With DFT (r2SCAN), we obtain for GaAsTe2 (space group R-3m) a R at 589 nm of 79.25 %, a refractive index n (λ = 589 nm) of 2.604, an optical constant k at λ = 589 nm of 6.099, a refractive index n (λ = 193 nm) of 1.622 and an optical constant k at λ = 193 nm of 1.403.
With hybrid DFT (HSE06), we obtain for NaO (space group P42/mnm, No. 136) a R at 589 nm of 3.199 %, a refractive index n (λ = 589 nm) of 1.436, an optical constant k at λ = 589 nm of 0.000, a refractive index n (λ = 193 nm) of 1.494 and an optical constant k at λ = 193 nm of 0.013.
Calculations on L21 VNi2Al with DFT (r2SCAN) yield a R at 589 nm of 51.57 %, an optical constant k at λ = 589 nm of 2.280, a refractive index n (λ = 193 nm) of 1.678 and an optical constant k at λ = 193 nm of 1.927.
Calculations on CaNbO3 (space group R-3c, No. 167) with DFT (r2SCAN) (remark: doubtful: two programs disagree under PBEsol) yield a R at 589 nm of 14.40 %, a refractive index n (λ = 589 nm) of 0.596 and an optical constant k at λ = 589 nm of 0.488.